The (100) surface of SO2 (Aea2) was studied in r2SCAN+rVV10, where its surface energy equals 0.16 J/m^2.

Within r2SCAN, Ga4GeC4 (P6_3mc, No. 186) is found to have a mean atomic volume of 12.3 A^3/atom.

A (001)-oriented surface of TiLaNaO4 (P4/nmm, No. 129) was studied in r2SCAN, where its VBM depth below vacuum equals 5.15 eV.

A (110)-oriented surface of V5Ge3 (I4/mcm, No. 140) was studied in r2SCAN, where its work function φ equals 4.75 eV.

ordered Mg0.75Hg0.25Se (P-43m, No. 215) was studied in r2SCAN, where its Wulff-averaged surface energy equals 0.45 J/m^2, its degree of flatness of the equilibrium particle shape equals 1, its elongation of the equilibrium crystal habit equals 1, its Wadell sphericity of the Wulff polyhedron equals 0.93 and its formation energy E_f of 5 nm NPs equals -1.059 eV atom⁻¹.

La3Cu28GeO48 (Cm) was studied in r2SCAN+U, where its mean atomic volume equals 9.7 A^3/atom.

Within r2SCAN, Ba2SiS4 (Pnma, No. 62) is found to have an electron density-of-states effective mass of 1.38 m_e, a density of states effective mass of holes mdh of 3.93 m_e, a minimum CB to CB+1 separation ΔE_min around the CBM of 0.02 eV, a lightest principal electron mass of 0.41 m_e, a largest principal value of the conduction-band effective mass tensor of 3.02 m_e and an energy separation between the CBM and the opposite-spin conduction band edge of 0.00 eV.

SnRh3B (P4/mbm, No. 127) was studied in r2SCAN, where its elongation of the equilibrium crystal habit equals 1.01, its degree of flatness of the equilibrium particle shape equals 1, its surface area fraction of the dominant form on the equilibrium crystal shape equals 17 %, its Wulff-averaged surface energy equals 1.84 J/m^2, its formation energy E_f of 5 nm NPs equals -0.252 eV atom⁻¹ and its Wadell sphericity of the Wulff polyhedron equals 0.96.